Relaxed structures from a DFT study of these cases:
- an O vacancy with added H near the interface of orthorhombic HfO2(100) on amorphous SiO2
- an O vacancy near the interface of orthorhombic HfO2(100) on amorphous SiO2

They can include metastable forms and reference structures, such as a clean host or a free molecule. Learned potentials proposed many of the starting structures, and made any amorphous part.

A periodic cell (HHf50O173Si37, charge +3), relaxed in HSE06:
261
Lattice="11.2608 0 0 0.0512 11.2991 0 0 0 25.829" pbc="T T T"
O 11.13 10.218 -0.002
O 6.68 1.063 0.123
O 2.832 6.001 0.116
O 4.896 7.649 0.228
O 9.235 1.888 0.278
O 0.284 6.744 0.29
O 7.192 8.835 0.263
O 4.826 4.111 0.399
O 2.407 10.901 0.369
Hf 2.38 1.807 0.897
Hf 9.045 4.092 0.894
Hf 1.046 4.928 0.856
Hf 11.201 8.56 1.131
Hf 3.501 9.272 1.052
Hf 4.576 5.846 1.221
Hf 6.761 10.673 1.227
Hf 5.854 2.761 1.313
Hf 10.398 0.583 1.384
Hf 8.149 7.362 1.362
O 8.717 10.677 1.74
O 4.192 1.581 1.78
O 10.834 3.687 1.806
O 6.503 6.166 1.854
O 1.799 8.407 1.868
O 0.902 1.072 2.427
O 7.639 3.305 2.392
O 1.985 3.368 2.402
O 5.298 10.041 2.413
O 8.812 5.569 2.542
O 9.845 7.889 2.517
O 3.192 5.551 2.611
O 10.967 10.165 2.647
O 6.438 1.001 2.702
O 4.087 7.893 2.688
O 0.678 6.099 2.908
O 5.264 3.961 3.015
O 7.439 8.588 3.006
O 2.986 10.67 3.013
O 9.739 1.598 3.087
Hf 0.225 2.812 3.546
Hf 2.327 7.256 3.539
Hf 4.564 0.486 3.564
Hf 6.992 5.071 3.577
Hf 9.187 9.646 3.649
Hf 3.383 4.019 3.927
Hf 10.212 6.265 3.947
Hf 1.232 10.815 3.939
Hf 7.896 1.788 3.964
Hf 5.583 8.543 3.958
O 3.456 1.932 4.454
O 10.266 4.209 4.486
O 5.779 6.473 4.478
O 1.247 8.736 4.51
O 8.036 11.04 4.52
O 0.488 1.261 5.005
O 7.25 3.54 5.028
O 9.493 8.062 5.016
O 5.007 10.311 5.042
O 2.718 5.776 5.056
O 1.638 3.508 5.167
O 8.387 5.803 5.178
O 10.633 10.32 5.225
O 6.131 1.284 5.292
O 3.96 8.025 5.382
O 9.099 2.003 5.734
O 4.623 4.213 5.681
O 0.145 6.508 5.656
O 6.891 8.803 5.699
O 2.43 11.021 5.726
Hf 2.276 1.762 6.211
Hf 9.038 4.05 6.202
Hf 4.546 6.228 6.193
Hf 11.27 8.587 6.187
Hf 6.8 10.844 6.233
Hf 10.301 0.61 6.55
Hf 1.318 5.088 6.533
Hf 8.036 7.395 6.53
Hf 5.83 2.849 6.6
Hf 3.617 9.639 6.636
O 10.861 3.946 7.113
O 4.09 1.76 7.184
O 6.329 6.268 7.152
O 1.826 8.581 7.168
O 8.613 10.786 7.155
O 0.799 1.129 7.583
O 3.088 5.661 7.641
O 9.784 7.938 7.603
O 7.585 3.429 7.694
O 5.383 10.221 7.699
O 8.681 5.648 7.771
O 10.974 10.146 7.808
O 6.471 1.185 7.94
O 1.951 3.39 7.876
O 4.13 8.056 8.124
O 0.68 6.266 8.199
O 9.724 1.715 8.389
O 5.225 4.008 8.373
O 7.45 8.549 8.393
O 3.037 10.837 8.376
Hf 2.307 7.384 8.749
Hf 0.136 2.884 8.846
Hf 6.92 5.19 8.845
Hf 9.14 9.719 8.83
Hf 4.699 0.663 8.89
Hf 10.086 6.385 9.074
Hf 1.178 10.832 9.109
Hf 3.395 4.043 9.227
Hf 7.904 1.927 9.287
Hf 5.669 8.732 9.345
O 10.231 4.327 9.726
O 5.765 6.645 9.773
O 3.522 2.014 9.911
O 1.377 8.773 9.905
O 8.13 11.203 9.894
O 0.596 1.281 10.113
O 2.769 5.891 10.236
O 9.552 8.115 10.219
O 10.633 10.348 10.324
O 7.309 3.718 10.385
O 8.338 5.973 10.399
O 5.043 10.511 10.359
O 6.189 1.502 10.616
O 1.633 3.625 10.582
O 0.096 6.48 10.707
O 4.662 4.269 10.98
O 4.051 8.24 11.049
O 2.236 10.985 11.019
O 9.203 2.225 11.083
O 6.949 8.982 11.082
Hf 4.545 6.288 11.34
Hf 2.201 1.68 11.418
Hf 9.078 4.279 11.419
Hf 11.198 8.524 11.351
Hf 6.848 11.019 11.648
Hf 10.132 0.501 11.657
Hf 1.366 5.399 11.768
Hf 8.034 7.516 11.939
Hf 3.598 9.928 12.049
Hf 6.014 3.067 12.054
O 10.963 4.232 12.534
O 6.168 6.297 12.487
O 8.573 11.158 12.54
O 0.407 1.659 12.609
O 3.546 0.87 12.831
O 0.844 7.204 12.755
O 9.654 8.348 12.814
O 8.825 5.785 12.931
O 3.111 6.07 12.893
O 11.053 10.302 12.87
O 6.168 1.308 13.108
O 5.288 10.374 13.139
O 7.716 3.678 13.166
O 1.963 3.585 13.287
Si 0.382 3.05 13.413
O 4.582 3.399 13.473
H 0.677 7.364 13.693
O 2.591 9.453 13.69
Si 4.88 0.572 13.77
O 7.253 8.054 13.77
Si 10.228 9.39 13.953
Si 6.241 6.881 14.058
Si 8.153 4.941 14.172
Si 3.283 3.608 14.369
Si 3.346 6.44 14.502
O 4.764 7.203 14.58
O 0.215 8.693 14.731
O 11.052 2.83 14.835
O 6.836 5.608 14.846
Si 1.81 8.903 15.001
O 9.155 9.711 15.099
O 3.255 4.993 15.181
O 2.283 7.369 15.222
O 4.732 0.734 15.366
O 2.866 2.431 15.384
O 9.197 4.905 15.387
O 0.362 0.424 15.885
Si 11.021 1.888 16.158
Si 4.072 1.893 16.341
O 9.546 7.396 16.35
O 1.882 9.717 16.387
O 9.47 1.698 16.524
O 5.03 3.202 16.471
Si 9.238 8.984 16.58
Si 9.541 5.821 16.718
Si 0.636 10.563 17.019
O 7.46 3.158 17.238
O 10.93 5.187 17.244
O 0.567 2.713 17.276
O 10.537 9.694 17.264
O 7.836 9.171 17.394
Si 6.002 3.641 17.701
O 3.614 1.459 17.819
Si 8.66 2.264 17.805
O 8.541 5.595 17.93
O 6.037 5.209 18.118
Si 11.106 3.857 18.172
O 1.02 11.293 18.4
O 8.042 1.033 18.625
O 9.702 3.182 18.648
Si 7.322 5.84 18.934
Si 7.105 8.934 18.861
O 5.528 2.767 18.966
O 5.486 9.037 19.121
Si 4.22 1.881 19.293
O 7.371 7.404 19.256
O 0.757 4.216 19.419
O 1.299 6.842 19.644
Si 8.481 0.135 19.893
O 0.571 9.326 19.933
O 7.803 9.999 19.85
Si 0.392 10.91 19.852
O 10.11 11.272 19.858
O 4.661 0.542 20.044
O 7.479 5.074 20.34
O 3.087 8.697 20.341
O 3.291 2.692 20.352
Si 1.204 5.404 20.386
Si 1.551 8.201 20.493
Si 4.693 8.771 20.537
O 2.671 5.128 20.966
O 1.036 0.396 21.062
O 8.114 0.934 21.221
O 5.118 4.332 21.174
O 5.187 7.427 21.297
Si 3.602 3.91 21.41
Si 4.701 0.183 21.627
Si 6.62 4.63 21.637
O 0.178 5.513 21.634
O 5.079 9.915 21.619
O 1.034 7.95 22.016
O 7.29 3.286 22.209
O 3.297 0.436 22.333
Si 7.287 1.688 22.343
O 5.793 1.088 22.396
Si 1.718 0.635 22.489
O 6.51 5.782 22.778
Si 0.419 6.642 22.767
Si 5.456 7.013 22.837
O 3.408 3.645 23.003
O 1.409 2.108 23.09
O 4.08 6.683 23.617
O 10.319 6.772 23.626
O 1.248 10.867 23.611
O 8.068 1.389 23.737
O 6.139 8.214 23.716
O 1.577 6.245 23.809
Si 2.52 2.817 24.067
Si 2.8 6.952 24.597
O 3.306 1.715 24.933
O 2.629 8.47 25.135
Si 7.874 1.901 25.218
Si 10.098 6.42 25.2
Si 5.825 8.67 25.206
Si 1.122 11.052 25.186
O 1.852 3.544 25.427
O 10.591 4.763 25.447
O 7.38 3.396 25.591
O 5.158 10.091 25.618
O 0.559 1.214 25.726
O 8.563 5.871 25.776
O 9.593 7.963 25.805

A periodic cell (HHf50O173Si37, charge +3), relaxed in HSE06:
261
Lattice="11.2608 0 0 0.0512 11.2991 0 0 0 25.829" pbc="T T T"
O 11.146 10.232 0.006
O 6.691 1.086 0.127
O 2.844 6.014 0.134
O 4.909 7.659 0.215
O 9.248 1.913 0.29
O 0.297 6.758 0.312
O 7.207 8.847 0.262
O 4.839 4.135 0.405
O 2.421 10.916 0.367
Hf 2.39 1.825 0.899
Hf 9.056 4.114 0.907
Hf 1.061 4.943 0.864
Hf 3.518 9.283 1.039
Hf 11.222 8.578 1.147
Hf 4.594 5.87 1.233
Hf 6.777 10.691 1.222
Hf 5.868 2.786 1.318
Hf 10.412 0.602 1.388
Hf 8.169 7.384 1.376
O 8.732 10.698 1.743
O 4.204 1.605 1.779
O 10.844 3.72 1.823
O 6.521 6.188 1.862
O 1.82 8.436 1.881
O 0.916 1.098 2.429
O 7.652 3.332 2.398
O 1.998 3.396 2.408
O 5.312 10.07 2.407
O 9.864 7.913 2.532
O 3.213 5.581 2.629
O 8.829 5.597 2.568
O 6.455 1.026 2.699
O 4.12 7.911 2.663
O 10.982 10.19 2.654
O 0.702 6.133 2.944
O 5.278 3.986 3.022
O 7.457 8.617 3.006
O 3.001 10.698 3.026
O 9.754 1.624 3.092
Hf 4.58 0.517 3.563
Hf 0.242 2.84 3.553
Hf 7.003 5.098 3.593
Hf 2.369 7.292 3.557
Hf 9.206 9.668 3.66
Hf 3.396 4.055 3.946
Hf 5.604 8.566 3.947
Hf 1.246 10.839 3.943
Hf 7.909 1.814 3.963
Hf 10.239 6.289 3.968
O 3.468 1.962 4.464
O 10.293 4.233 4.51
O 5.794 6.505 4.482
O 1.257 8.76 4.521
O 8.046 11.065 4.522
O 0.503 1.29 5.009
O 7.266 3.562 5.031
O 9.512 8.085 5.032
O 5.021 10.329 5.034
O 2.724 5.804 5.069
O 1.65 3.543 5.191
O 8.411 5.818 5.206
O 10.646 10.347 5.229
O 6.128 1.309 5.28
O 3.941 8.051 5.323
O 9.116 2.033 5.736
O 4.639 4.253 5.689
O 0.147 6.53 5.715
O 6.905 8.815 5.702
O 2.434 11.045 5.735
Hf 2.288 1.795 6.215
Hf 9.06 4.074 6.221
Hf 4.549 6.285 6.212
Hf 0.038 8.61 6.207
Hf 6.797 10.866 6.221
Hf 10.316 0.639 6.543
Hf 8.062 7.409 6.54
Hf 5.84 2.883 6.59
Hf 1.333 5.12 6.57
Hf 3.618 9.647 6.616
O 6.367 6.26 7.134
O 8.615 10.82 7.148
O 4.094 1.789 7.204
O 10.866 3.988 7.165
O 1.85 8.574 7.189
O 0.808 1.155 7.586
O 3.096 5.674 7.621
O 9.812 7.959 7.627
O 7.6 3.453 7.684
O 5.386 10.228 7.689
O 8.732 5.684 7.838
O 10.979 10.176 7.796
O 6.479 1.19 7.912
O 1.959 3.399 7.883
O 4.186 8.014 8.011
O 0.714 6.282 8.327
O 9.73 1.758 8.398
O 5.249 4.013 8.366
O 7.462 8.552 8.379
O 3.052 10.831 8.37
Hf 2.391 7.394 8.818
Hf 9.135 9.737 8.792
Hf 4.709 0.668 8.885
Hf 0.162 2.901 8.87
Hf 6.923 5.217 8.854
Hf 10.126 6.425 9.148
Hf 1.192 10.855 9.08
Hf 3.427 4.034 9.223
Hf 7.893 1.931 9.257
Hf 5.672 8.698 9.309
O 5.731 6.634 9.741
O 10.376 4.42 9.868
O 1.322 8.79 9.869
O 8.131 11.2 9.899
O 3.523 1.978 9.954
O 0.589 1.276 10.113
O 2.773 5.813 10.149
O 9.553 8.171 10.225
O 10.609 10.399 10.291
O 5.031 10.477 10.343
O 7.318 3.716 10.356
O 8.381 5.978 10.421
O 6.173 1.484 10.566
O 1.619 3.546 10.556
O 3.938 8.191 10.864
O 4.675 4.262 10.964
O 2.199 10.944 11.004
O 9.164 2.217 11.065
O 0.13 6.675 11.05
O 6.924 8.937 11.063
Hf 11.16 8.716 11.328
Hf 2.173 1.642 11.443
Hf 4.514 6.28 11.394
Hf 9.039 4.263 11.456
Hf 6.808 10.98 11.618
Hf 10.034 0.503 11.654
Hf 1.229 5.207 11.721
Hf 8.029 7.473 11.933
Hf 5.984 3.035 12.013
Hf 3.582 9.875 11.98
O 6.314 6.131 12.291
O 10.879 4.044 12.536
O 8.517 11.11 12.546
O 0.318 1.51 12.645
O 2.92 5.859 12.581
O 3.492 0.749 12.845
O 9.703 8.201 12.825
O 10.977 10.227 12.861
O 6.12 1.238 13.044
O 8.814 5.728 12.983
O 5.249 10.298 13.125
O 1.943 3.307 13.204
O 7.66 3.627 13.161
Si 0.332 2.908 13.434
O 4.538 3.267 13.416
O 2.44 9.268 13.479
O 7.097 7.965 13.701
Si 4.854 0.504 13.752
O 1.109 5.987 13.786
O 4.494 6.967 13.822
Si 6.082 6.756 13.851
Si 10.241 9.245 13.965
Si 8.039 4.904 14.177
Si 2.87 6.286 14.221
Si 3.238 3.485 14.308
H 0.393 6.188 14.392
O 0.242 8.51 14.654
O 6.661 5.554 14.762
O 11.046 2.804 14.885
Si 1.816 8.81 14.926
O 3.186 4.915 15.007
O 9.166 9.6 15.093
O 2.539 7.433 15.304
O 4.75 0.702 15.351
O 2.855 2.359 15.392
O 9.028 4.857 15.434
O 0.296 0.391 15.885
Si 10.978 1.849 16.197
O 1.876 9.741 16.239
Si 4.081 1.855 16.336
O 9.528 7.323 16.357
O 5.01 3.186 16.464
O 9.422 1.674 16.55
Si 9.246 8.913 16.594
Si 9.474 5.754 16.739
Si 0.646 10.513 16.976
O 7.43 3.154 17.248
O 10.877 5.096 17.193
O 10.575 9.604 17.236
O 0.53 2.639 17.335
O 7.861 9.138 17.421
Si 5.97 3.644 17.698
O 3.632 1.415 17.817
Si 8.611 2.246 17.828
O 8.54 5.572 18.003
O 6.02 5.213 18.119
Si 11.064 3.813 18.188
O 1.066 11.198 18.372
O 7.978 1.027 18.654
O 9.659 3.152 18.678
Si 7.113 8.921 18.886
O 5.498 2.782 18.968
Si 7.292 5.827 18.967
O 5.494 9.044 19.136
Si 4.214 1.866 19.293
O 7.354 7.39 19.288
O 0.706 4.221 19.423
O 1.262 6.839 19.647
O 10.07 0.002 19.767
Si 0.397 10.894 19.828
Si 8.489 0.128 19.897
O 7.828 9.981 19.871
O 0.53 9.312 19.981
O 4.683 0.545 20.057
O 3.264 2.672 20.341
O 3.074 8.683 20.314
O 7.447 5.053 20.363
Si 1.179 5.401 20.386
Si 1.539 8.191 20.5
Si 4.678 8.761 20.537
O 2.657 5.117 20.932
O 1.029 0.39 21.043
O 8.162 0.909 21.248
O 5.096 4.303 21.185
O 5.176 7.418 21.298
Si 3.574 3.895 21.396
Si 4.701 0.175 21.637
O 5.038 9.9 21.631
Si 6.593 4.602 21.657
O 0.179 5.504 21.655
O 1.066 7.93 22.034
O 7.272 3.258 22.217
O 3.293 0.464 22.324
O 5.821 1.037 22.413
Si 7.306 1.66 22.356
Si 1.709 0.638 22.476
O 6.485 5.76 22.791
Si 0.43 6.634 22.786
Si 5.451 7.008 22.84
O 3.37 3.651 22.991
O 1.385 2.106 23.084
O 4.074 6.692 23.619
O 10.33 6.787 23.64
O 1.253 10.872 23.608
O 6.151 8.208 23.71
O 8.092 1.391 23.753
O 1.578 6.231 23.836
Si 2.495 2.82 24.062
Si 2.803 6.955 24.61
O 3.294 1.725 24.924
O 2.629 8.476 25.139
Si 7.89 1.921 25.227
Si 10.112 6.438 25.216
Si 5.845 8.677 25.199
Si 1.134 11.065 25.185
O 1.848 3.555 25.428
O 10.602 4.781 25.458
O 7.395 3.418 25.595
O 5.177 10.101 25.606
O 0.569 1.226 25.727
O 8.576 5.892 25.792
O 9.611 7.981 25.819

A periodic cell (HHf50O173Si37, charge +2, net moment 1 μB), relaxed in HSE06:
261
Lattice="11.2608 0 0 0.0512 11.2991 0 0 0 25.829" pbc="T T T"
O 9.635 7.968 0.006
O 11.159 10.225 0.039
O 6.708 1.076 0.151
O 2.861 6.01 0.152
O 4.929 7.647 0.21
O 9.266 1.904 0.302
O 0.327 6.756 0.32
O 7.23 8.84 0.27
O 4.854 4.132 0.437
O 2.443 10.914 0.386
Hf 2.404 1.829 0.929
Hf 9.073 4.107 0.94
Hf 1.08 4.948 0.924
Hf 3.538 9.275 1.052
Hf 11.244 8.567 1.174
Hf 6.798 10.681 1.248
Hf 4.611 5.875 1.261
Hf 10.423 0.602 1.423
Hf 5.881 2.783 1.352
Hf 8.188 7.372 1.393
O 4.219 1.595 1.797
O 10.863 3.699 1.848
O 8.749 10.698 1.762
O 6.543 6.178 1.879
O 1.845 8.428 1.895
O 7.672 3.32 2.424
O 2.017 3.386 2.437
O 5.321 10.058 2.414
O 0.938 1.087 2.451
O 9.883 7.901 2.548
O 8.851 5.585 2.576
O 4.151 7.884 2.638
O 6.468 1.012 2.726
O 3.231 5.566 2.655
O 10.994 10.184 2.671
O 0.725 6.117 2.946
O 7.477 8.62 3.003
O 3.018 10.682 3.044
O 9.769 1.614 3.118
O 5.298 3.969 3.053
Hf 4.592 0.507 3.588
Hf 0.262 2.829 3.59
Hf 7.025 5.086 3.624
Hf 2.411 7.29 3.584
Hf 9.23 9.656 3.687
Hf 7.922 1.805 4.002
Hf 3.421 4.046 3.99
Hf 10.265 6.272 3.99
Hf 5.626 8.555 3.95
Hf 1.259 10.828 3.965
O 3.493 1.952 4.488
O 10.311 4.219 4.528
O 5.803 6.497 4.485
O 1.252 8.744 4.509
O 8.068 11.051 4.544
O 0.516 1.278 5.025
O 9.532 8.07 5.042
O 5.045 10.318 5.044
O 7.28 3.552 5.057
O 2.741 5.796 5.1
O 1.672 3.526 5.214
O 8.434 5.802 5.198
O 3.925 8.05 5.248
O 10.665 10.335 5.248
O 6.154 1.294 5.314
O 4.652 4.241 5.724
O 0.168 6.507 5.723
O 6.915 8.792 5.699
O 2.447 11.034 5.738
O 9.13 2.019 5.762
Hf 2.299 1.782 6.249
Hf 4.557 6.308 6.236
Hf 0.068 8.59 6.227
Hf 9.075 4.068 6.256
Hf 6.825 10.849 6.251
Hf 10.326 0.624 6.575
Hf 5.84 2.867 6.635
Hf 1.354 5.102 6.612
Hf 8.089 7.388 6.554
Hf 3.639 9.632 6.596
O 6.4 6.204 7.107
O 1.9 8.536 7.146
O 4.107 1.739 7.231
O 10.893 3.956 7.18
O 8.633 10.8 7.179
O 0.824 1.131 7.591
O 9.853 7.935 7.63
O 7.61 3.429 7.704
O 3.134 5.635 7.66
O 5.407 10.203 7.704
O 8.76 5.662 7.819
O 4.255 7.942 7.846
O 10.993 10.164 7.8
O 6.495 1.155 7.949
O 1.981 3.371 7.916
O 0.761 6.245 8.326
O 7.501 8.516 8.34
O 9.745 1.74 8.436
O 5.249 3.953 8.415
O 3.076 10.78 8.38
Hf 2.474 7.379 8.816
Hf 9.182 9.698 8.829
Hf 4.72 0.636 8.929
Hf 0.179 2.878 8.912
Hf 6.93 5.2 8.861
Hf 1.215 10.798 9.093
Hf 10.178 6.402 9.154
Hf 5.688 8.661 9.247
Hf 7.901 1.918 9.299
Hf 3.422 4.016 9.291
O 5.681 6.601 9.66
O 1.249 8.743 9.696
O 10.336 4.37 9.866
O 3.543 1.942 10.013
O 8.234 11.208 9.962
O 0.639 1.219 10.101
O 2.734 5.792 10.205
O 9.598 8.146 10.225
O 10.659 10.352 10.325
O 7.283 3.697 10.375
O 8.393 5.956 10.367
O 4.985 10.406 10.384
O 3.826 8.157 10.508
O 6.171 1.423 10.574
O 1.615 3.505 10.601
O 6.963 8.953 10.925
O 4.651 4.301 11.022
O 0.115 6.632 11.005
O 9.108 2.203 11.138
O 2.209 10.797 11.089
Hf 4.457 6.362 11.383
Hf 0.102 8.705 11.375
Hf 2.157 1.565 11.474
Hf 8.998 4.265 11.478
Hf 9.966 0.439 11.645
Hf 6.785 10.942 11.64
Hf 1.216 5.221 11.785
Hf 8.192 7.535 11.796
Hf 5.902 3.04 12.032
Hf 3.616 9.619 11.979
O 6.36 6.36 12.115
O 10.811 3.975 12.502
O 0.284 1.465 12.605
O 8.485 11.052 12.593
O 2.978 5.845 12.745
O 9.859 8.17 12.814
O 3.427 0.794 12.944
O 8.747 5.798 12.949
O 11.011 10.258 12.904
O 6.088 1.26 13.063
O 4.599 7.771 13.062
O 5.236 10.33 13.102
O 1.889 3.24 13.234
O 7.423 3.814 13.175
Si 0.268 2.86 13.405
O 4.487 3.306 13.49
Si 6.07 7.24 13.518
O 7.272 8.263 13.493
O 0.809 5.856 13.717
Si 4.826 0.507 13.754
Si 10.285 9.238 13.97
Si 7.769 5.16 14.108
O 2.586 9.82 14.073
H 2.298 10.742 14.141
Si 3.159 3.453 14.348
Si 2.292 6.079 14.251
O 6.425 6.015 14.559
O 0.297 8.593 14.737
O 10.981 2.661 14.854
O 2.922 4.858 15.095
O 2.606 7.425 15.076
O 9.193 9.589 15.093
Si 1.817 8.811 15.174
O 4.758 0.666 15.37
O 2.843 2.302 15.437
O 8.642 4.992 15.444
O 0.408 0.286 15.942
Si 11.017 1.748 16.188
Si 4.096 1.82 16.348
O 9.479 7.341 16.399
O 5.018 3.158 16.474
O 9.475 1.511 16.588
Si 9.177 8.924 16.597
O 1.793 9.493 16.63
Si 9.368 5.757 16.691
O 10.762 4.991 16.994
Si 0.572 10.455 17.132
O 7.456 3.06 17.225
O 0.542 2.619 17.289
O 10.441 9.641 17.34
O 7.764 9.147 17.389
Si 6.011 3.588 17.687
O 3.673 1.375 17.842
Si 8.635 2.153 17.814
Si 11.025 3.803 18.085
O 6.075 5.159 18.083
O 8.604 5.562 18.078
O 0.935 11.262 18.474
O 9.67 3.088 18.643
O 7.976 0.963 18.661
Si 7.049 8.905 18.863
O 5.532 2.764 18.982
Si 7.303 5.802 18.968
O 5.437 9.051 19.145
O 7.283 7.371 19.247
Si 4.245 1.852 19.311
O 0.641 4.317 19.304
O 1.251 6.878 19.653
Si 8.41 0.085 19.942
O 7.777 9.929 19.874
Si 0.324 10.915 19.941
O 0.517 9.337 20.048
O 10.042 11.264 19.952
O 4.723 0.555 20.111
O 3.274 2.659 20.338
Si 1.14 5.417 20.342
O 7.431 5.055 20.382
O 3.057 8.704 20.363
Si 1.526 8.206 20.541
Si 4.661 8.774 20.568
O 2.611 5.085 20.883
O 0.97 0.437 21.119
O 5.061 4.34 21.178
O 8 0.88 21.258
O 5.17 7.428 21.313
Si 3.548 3.896 21.388
O 0.167 5.5 21.636
Si 4.682 0.179 21.689
Si 6.56 4.609 21.665
O 5.031 9.906 21.667
O 1.059 7.915 22.067
O 7.211 3.256 22.232
O 3.255 0.457 22.331
Si 7.237 1.663 22.405
Si 1.683 0.656 22.534
O 5.752 1.049 22.526
O 6.473 5.762 22.802
Si 0.435 6.601 22.798
Si 5.448 7.016 22.855
O 3.348 3.659 22.985
O 1.373 2.123 23.141
O 4.071 6.694 23.625
O 1.245 10.872 23.648
O 10.34 6.748 23.657
O 6.162 8.211 23.716
O 8.085 1.41 23.766
O 1.594 6.202 23.837
Si 2.502 2.839 24.096
Si 2.804 6.944 24.627
O 3.309 1.737 24.94
O 2.634 8.467 25.148
Si 10.134 6.423 25.241
Si 5.866 8.674 25.212
Si 1.144 11.061 25.227
Si 7.901 1.919 25.254
O 1.868 3.564 25.467
O 10.626 4.774 25.5
O 7.407 3.413 25.625
O 5.196 10.095 25.617
O 0.585 1.225 25.759
O 8.594 5.88 25.806
